Compound; Symmetry; Theory; Bulk modulus [GPa]
Ta₂TiMo₉; Immm, #71; SevenNet-l3i5 (machine-learned potential); 234